Calculated properties

DFT-r2SCAN gives Sn2Pt7YP2 (space group I4/mmm) a principal component of the electric field gradient at the yttrium site of -1.61 ×10²¹ V/m², a η of the EFG at Y of 0.00, a principal component of the electric field gradient at the tin site of -4.46 ×10²¹ V/m², a η of the EFG at Sn of 0.00, a principal component of the electric field gradient at the phosphorus site of -3.30 ×10²¹ V/m² and a η of the EFG at P of 0.00.

DFT-r2SCAN predicts that Cr2EuB6 (space group Immm) has a principal component of the electric field gradient at the europium site of -10.6 ×10²¹ V/m², a η of the EFG at Eu of 0.92, a Eu quadrupolar coupling magnitude of 231 MHz, a highest Eu NQR frequency of 62.0 MHz, a principal component of the electric field gradient at the chromium site of 4.84 ×10²¹ V/m² and a η of the EFG at Cr of 0.64.

DFT-r2SCAN predicts that perovskite-type Rh3HoB has a principal component of the electric field gradient at the holmium site of 0.00 ×10²¹ V/m², a principal component of the electric field gradient at the rhodium site of -3.85 ×10²¹ V/m², a η of the EFG at Rh of 0.00 and a principal component of the electric field gradient at the boron site of 0.00 ×10²¹ V/m².

DFT-r2SCAN predicts that NaPt3O4 (space group Pm-3n) has a principal component of the electric field gradient at the sodium site of 0.00 ×10²¹ V/m², a principal component of the electric field gradient at the oxygen site of -16.5 ×10²¹ V/m², a η of the EFG at O of 0.00, an O quadrupolar coupling magnitude of 10.2 MHz and a highest O NQR frequency of 3.06 MHz.

r2SCAN+rVV10 gives Pb2NaKBr6 (space group R3) a principal component of the electric field gradient at the potassium site of 0.84 ×10²¹ V/m², a η of the EFG at K of 0.00, a K quadrupolar coupling magnitude of 1.22 MHz, a highest K NQR frequency of 0.611 MHz, a principal component of the electric field gradient at the sodium site of 0.111 ×10²¹ V/m² and a η of the EFG at Na of 0.00.

DFT-r2SCAN gives CuAgAu2 (space group I4/mmm) a principal component of the electric field gradient at the copper site of -0.78 ×10²¹ V/m², a η of the EFG at Cu of 0.00, a Cu quadrupolar coupling magnitude of 4.12 MHz, a highest Cu NQR frequency of 2.06 MHz, a principal component of the electric field gradient at the silver site of -3.11 ×10²¹ V/m² and a η of the EFG at Ag of 0.00.

r2SCAN+rVV10 gives CaBa2Cl6 (space group Immm) a principal component of the electric field gradient at the barium site of -1.07 ×10²¹ V/m², a η of the EFG at Ba of 0.67, a Ba quadrupolar coupling magnitude of 6.13 MHz, a highest Ba NQR frequency of 3.29 MHz, a principal component of the electric field gradient at the calcium site of -0.58 ×10²¹ V/m² and a η of the EFG at Ca of 0.58.

DFT-r2SCAN predicts that Ga2Pd3Y (space group P6/mmm) has a principal component of the electric field gradient at the gallium site of -8.18 ×10²¹ V/m², a η of the EFG at Ga of 0.00, a Ga quadrupolar coupling magnitude of 33.8 MHz and a highest Ga NQR frequency of 16.9 MHz.

r2SCAN+rVV10 gives ScPSe3S (space group P-1) a principal component of the electric field gradient at the sulfur site of 17.1 ×10²¹ V/m², a η of the EFG at S of 0.20, a S quadrupolar coupling magnitude of 28.6 MHz and a highest S NQR frequency of 14.4 MHz.

r2SCAN+rVV10 gives PtNb2Se4S2 (space group C2/m) a principal component of the electric field gradient at the niobium site of 4.14 ×10²¹ V/m², a η of the EFG at Nb of 0.65, a Nb quadrupolar coupling magnitude of 32.1 MHz, a highest Nb NQR frequency of 5.16 MHz, a principal component of the electric field gradient at the sulfur site of -1.15 ×10²¹ V/m² and a η of the EFG at S of 0.95.

DFT-r2SCAN gives ZnIr2Sc2 (space group Immm) a principal component of the electric field gradient at the scandium site of -3.73 ×10²¹ V/m², a η of the EFG at Sc of 0.08, a Sc quadrupolar coupling magnitude of 19.8 MHz, a highest Sc NQR frequency of 4.25 MHz, a principal component of the electric field gradient at the zinc site of 11.7 ×10²¹ V/m² and a η of the EFG at Zn of 0.54.

r2SCAN+rVV10 gives C13H8CuN4O6 (space group P-1) a principal component of the electric field gradient at the copper site of -13.1 ×10²¹ V/m², a η of the EFG at Cu of 0.23, a Cu quadrupolar coupling magnitude of 69.6 MHz and a highest Cu NQR frequency of 35.1 MHz.

r2SCAN+rVV10 gives Bi3YSe6 (space group P21/m) a principal component of the electric field gradient at the yttrium site of -1.41 ×10²¹ V/m² and a η of the EFG at Y of 0.87.

r2SCAN+rVV10 gives Ge4Te3S (space group P2/c) a principal component of the electric field gradient at the sulfur site of 3.49 ×10²¹ V/m², a η of the EFG at S of 0.21, a S quadrupolar coupling magnitude of 5.85 MHz and a highest S NQR frequency of 2.95 MHz.

r2SCAN+rVV10 predicts that La6As2PTe3 (space group C2/m) has a principal component of the electric field gradient at the arsenic site of 1.07 ×10²¹ V/m², a η of the EFG at As of 0.12, an As quadrupolar coupling magnitude of 8.05 MHz, a highest As NQR frequency of 4.04 MHz, a principal component of the electric field gradient at the phosphorus site of 0.39 ×10²¹ V/m² and a η of the EFG at P of 0.66.

DFT-r2SCAN predicts that LaRhIn (space group C2/m) has a principal component of the electric field gradient at the lanthanum site of 7.95 ×10²¹ V/m², a η of the EFG at La of 0.16, a La quadrupolar coupling magnitude of 39.6 MHz, a highest La NQR frequency of 8.46 MHz, a principal component of the electric field gradient at the rhodium site of 20.8 ×10²¹ V/m² and a η of the EFG at Rh of 0.46.